Mo(110)-(2×1)-O (θ = 1/2, 3-fold hollow sites), surface Mo atom (bonded to O and 10 Mo, and to N of the adsorbate; 1.1 Å below the adsorbate-free surface's top heavy atom) beside intact adsorbed benzotriazole, coverage 0.89 per nm²
functional: RPBE ΔSCF on r2SCAN+rVV10 geometries
remark: its lab check passed, but had no case like this
molybdenum 3d5/2 electron binding energy below the Fermi level after calibration against a single experimental peak: 228.01 eV
Mo 3d5/2 binding energy shift relative to the substrate peak: 0.12 eV

hydroxylated α-cristobalite SiO$_{2}$(101) (single silanols, 4.9 OH/nm²), Mo atom (in Cl4Mo; bonded to 4 Cl, and to O of the surface) of the adsorbed product of the step O-H* + MoCl5 → O-MoCl4* + HCl, coverage 0.61 per nm²
functional: HSE06 ΔSCF on r2SCAN+rVV10 geometries
remark: its lab check passed, but had no case like this; its calibration, in a metal, may not carry over; the product may have lower forms; less sure, as electrons probably drifted into a level that the hole pulls down; about the mean of a spin-split line; functionals disagree widely; less sure for a transition metal in a compound
Mo 3d5/2 XPS peak position on a binding-energy scale zeroed at the adsorbate-free surface's vacuum level and calibrated with one measured line: 239.34 eV

bare (001) surface of C54-TiSi$_{2}$, Mo atom (in F4Mo; bonded to 4 F, and to 2 Si of the surface) of reacted MoF6 (split into F4Mo (on Si and Ti) and 2 × F (on Ti)), coverage 0.64 per nm²
functional: RPBE ΔSCF on r2SCAN+rVV10 geometries
remark: its lab check passed, but had no case like this; the thin slab distorts; the surface is metastable, as it has a lower form; its calibration, in a metal, may not carry over; other products may be lower; less sure for a transition metal in a compound
molybdenum 3d5/2 electron binding energy below the Fermi level after calibration against a single experimental peak: 229.01 eV

pristine anatase TiO$_{2}$(101), Mo atom (in Cl3MoO; bonded to O and 3 Cl, and to O of the surface) of reacted MoOCl4 (split into Cl3MoO (on O and Ti) and Cl (on Ti)), coverage 0.86 per nm²
functional: HSE06 ΔSCF on r2SCAN+rVV10 geometries
remark: its lab check passed, but had no case like this; its calibration, in a metal, may not carry over; other products may be lower; less sure, as electrons probably drifted into a level that the hole pulls down; functionals disagree widely; less sure for a transition metal in a compound
Mo 3d5/2 XPS peak position on a binding-energy scale zeroed at the adsorbate-free surface's vacuum level and calibrated with one measured line: 239.18 eV

Mo(110)/m-HfO$_{2}$(010)/Mo(110) (+5.6 O/nm²), Mo atom (bonded to 2 O at 2.04 to 2.22 Å and 8 Mo at 2.58 to 3.25 Å; in the electrode's outer plane) in a stack
functional: r2SCAN ΔSCF
remark: atoms' shifts narrowly missed their lab check; one small model of the interface
Mo 3d5/2 CEBE (zero at E$_{F}$, scale calibrated to one measured line): 228.31 eV
Mo 3d core-level shift (CLS) with respect to the mean line inside the electrode: 0.18 eV

Mo(110)/a-Al$_{2}$O$_{3}$/Mo(110) stack with 6.2 extra O atoms per nm², Mo atom (bonded to 13 Mo at 2.54 to 3.31 Å; 2.3 Å into the electrode from the electrode's outer plane) in a stack
functional: PBEsol ΔSCF on r2SCAN geometries
remark: atoms' shifts narrowly missed their lab check; one small model of the interface; the stack has a lower, rebuilt form
Mo 3d5/2 CEBE (zero at E$_{F}$, scale calibrated to one measured line): 228.18 eV
Mo 3d core-level shift (CLS) with respect to the mean line inside the electrode: 0.05 eV
initial-state ΔBE(Mo 3d) vs. mean line in the electrode interior: 0.01 eV
final-state term of ΔE$_{B}$(Mo 3d) relative to the mean E$_{B}$ in the electrode interior: 0.04 eV

bare Cu(100) surface, Mo atom (in ClMoO2; bonded to 2 O and Cl, and to Cu of the surface) of reacted MoO2Cl2 (split into ClMoO2 (on Cu) and Cl (on Cu)), coverage 0.99 per nm²
functional: RPBE ΔSCF on r2SCAN+rVV10 geometries
remark: its lab check passed, but had no case like this; its calibration, in a metal, may not carry over; other products may be lower; less sure for a transition metal in a compound
molybdenum 3d5/2 electron binding energy below the Fermi level after calibration against a single experimental peak: 229.20 eV

bare Pnma-NiSi(010) (shortest cell edge along b), Mo atom (bonded to 2 O and 2 Cl, and to 2 Si and 2 Ni of the surface) of intact adsorbed MoO2Cl2, coverage 0.89 per nm²
functional: PBEsol ΔSCF on r2SCAN+rVV10 geometries
remark: its lab check passed, but had no case like this; the thin slab distorts; the surface is metastable, as it has a lower form; its calibration, in a metal, may not carry over; less sure for a transition metal in a compound
molybdenum 3d5/2 electron binding energy below the Fermi level after calibration against a single experimental peak: 228.71 eV

aminated (001) surface of monoclinic HfO$_{2}$ with 3.8 bridging NH$_{2}$ and 3.8 bridging OH groups per nm², Mo atom (in ClMoO2; bonded to 2 O and Cl, and to 2 O and N of the surface) of the adsorbed product of the step N-H* + MoO2Cl2 → N-MoO2Cl* + HCl, coverage 0.95 per nm²
functional: PBEsol ΔSCF on r2SCAN+rVV10 geometries
remark: its lab check passed, but had no case like this; the surface is metastable, as it has a lower form; its calibration, in a metal, may not carry over; the product may have lower forms; less sure, as electrons probably drifted into a level that the hole pulls down; functionals disagree widely; less sure for a transition metal in a compound
Mo 3d5/2 XPS peak position on a binding-energy scale zeroed at the adsorbate-free surface's vacuum level and calibrated with one measured line: 235.92 eV